Calculations on the cleavage of the Ge–Si bond by aqueous OH⁻ in the Ge(SiH3)2F-SiH3 cluster model of SiGe (3 further explicit waters, etchant at 1 mol/L, associative path) with ωB97M-V/SMD//B3LYP-D4 (remark: this method missed its lab check; no saddle was found, so a constrained structure stands in for it) yield an electronic energy of the second saddle point (Ge-Si breaking) relative to the separated-reactant asymptote of 16.2 kJ mol⁻¹.
Calculations on aqueous-phase scission of the indium–nitrogen bond in In(OH)F(H2O)-NHIn(OH)2(H2O) (a molecular model for InN) by HCl (3 further explicit waters, etchant at 1 mol/L, its parts already together, a path on which the metal first binds the new group) with ωB97M-V/SMD//B3LYP-D4 (remark: this method missed its lab check; includes the metal's uptake of water; the metal may hold too few waters; forms with a further bridge, which can be much lower, were left out) yield a relative electronic energy of transition state 2 (In-N scission and H transfer, separated reactants as zero) of -120.3 kJ mol⁻¹.
Calculations on the aqueous cleavage of the Si-Ge bond of SiH2(GeH3)-GeH3 (a cluster model of SiGe) by F⁻ (6 further explicit waters, etchant at 1 mol/L, associative path) with ωB97M-V/SMD//B3LYP-D4 (remark: this method missed its lab check; no saddle was found, so a constrained structure stands in for it) yield an electronic energy of the second saddle point (Si-Ge breaking) relative to the separated-reactant asymptote of 21.2 kJ mol⁻¹ and an electronic energy at the third saddle point (forming Si···O bond) with the separated reactants taken as zero of 23.8 kJ mol⁻¹.
With ωB97M-V/SMD//B3LYP-D4, we obtain for the aqueous cleavage of the Hf-O bond of Hf(OH)2F-OHf(OH)3 (a cluster model of HfO2) by H3PO4 (3 further explicit waters, etchant at 1 mol/L, a path on which the metal first binds the new group) (remark: this method missed its lab check; includes the metal's uptake of water; the metal may hold too few waters; forms with a further bridge, which can be much lower, were left out) a ΔE(TS2, H transfer) relative to separated reactants of -221.1 kJ mol⁻¹, an Eel(INT2) − Eel(separated reactants) with the bond intact and a new non-H2O ligand on the metal of -247.0 kJ mol⁻¹ and a third-step (Hf–O bond scission) transition-state electronic energy relative to the reactants at infinite separation of -193.8 kJ mol⁻¹.
Calculations on the Si etch reaction in which HF2⁻(aq) accompanied by NH4⁺(aq) cleaves the Si-Si bond of the model cluster Si(SiH3)F2-SiH3 (3 further explicit waters, etchant at 1 mol/L, its parts already together, associative path) with ωB97M-V/SMD//B3LYP-D4 (remark: this method missed its lab check; no saddle was found, so a constrained structure stands in for it) yield an E_elec of the Si–Si cleavage transition state TS2 relative to the sum of the isolated reactant energies of 5.1 kJ mol⁻¹.
With ωB97M-V/SMD//B3LYP-D4, we obtain for the aqueous cleavage of the Sn-O bond of Sn(CH3)2(OH)-OSn(OH)2CH3 (a cluster model of a tin-oxo resist) by F⁻ (3 further explicit waters, etchant at 1 mol/L, a path on which the metal first binds the new group) (remark: this method missed its lab check; no saddle was found, so a constrained structure stands in for it; includes the metal's uptake of water; the metal may hold too few waters; forms with a further bridge, which can be much lower, were left out) an electronic energy of the second saddle point (Sn-O breaking) relative to the separated-reactant asymptote of -58.1 kJ mol⁻¹.
With ωB97M-V/SMD//B3LYP-D4, we obtain for the Sn(CH3)2(OH)-OSn(OH)2CH3 cluster (model of a Sn-oxo resist) undergoing Sn-O bond cleavage by HF2⁻ in aqueous solution (3 further explicit waters, etchant at 1 mol/L, a path on which the metal first binds the new group) (remark: this method missed its lab check; no saddle was found, so a constrained structure stands in for it; includes the metal's uptake of water; the metal may hold too few waters; forms with a further bridge, which can be much lower, were left out) an Eel(TS2, Sn–F forming) − Eel(separated reactants) of -72.0 kJ mol⁻¹ and an electronic energy of TS4 (Sn–O bond cleavage) relative to the separated reactants of -77.2 kJ mol⁻¹.